Computed values

| compound | symmetry | case | method | remark | result |
|---|---|---|---|---|---|
| 3R-moly disulfide | - | under +2.4% shear between [1-100] and [0001] | HSE06+D3 | - | lowest zone-centre optic mode frequency (negative when imaginary) 300.7 1/cm |
| Cu4SnSb | P4/mmm | - | PBEsol | without LO-TO splitting | highest Γ-point phonon frequency 209 1/cm |